Compound	Method	Remark	Calculated insulator band gap [eV]
a-Al0.9Pr0.1O0.91N0.39/GaN insulator-semiconductor interface	dielectric-dependent PBE0	a learned potential made the glass; 4f levels left out	5.08